DFT results

## In1 Mg1 Pt2 Sr1 (space group I-4m2)
DFT (r2SCAN) results
mean Bader charge (Sr): 1.44 e
mean Bader charge (Mg): 1.56 e
mean Bader charge (Pt): -1.65 e
mean Bader charge (In): 0.29 e

## MnRh4Al5 (space group P4/mmm)
DFT (r2SCAN) results
mean Bader charge (Mn): -0.62 e
mean Bader charge (Rh): -2.14 e
mean Bader charge (Al): 1.84 e